Compound	Symmetry	System	Method	Result
wurtzite BAs	P63mc	(10-10) surface	DFT (r2SCAN)	surface energy γ 1.2 J/m2
Hg2SbF6	I4/mmm	-	r2SCAN+rVV10	heat of formation -1.8 eV atom⁻¹
Sr3Mg2CdZn3Sb6	Cm	(010) surface	DFT (r2SCAN)	surface energy γ 0.5 J/m2
Nb4CaSr2O8Te	P21/m	-	DFT (r2SCAN)	G 59 GPa; Young's modulus of elasticity 152 GPa